Calculated properties

* MgLaNi2As2 in P-3m1: SevenNet-l3i5 (machine-learned potential) elastic stiffness c44 42.50 GPa, Poisson's ratio (Voigt–Reuss–Hill average) 0.332, speed of sound (longitudinal, polycrystalline) 4.559 km s⁻¹, polycrystalline transverse sound velocity 2.289 km s⁻¹, Debye temperature from elastic constants 294.1 K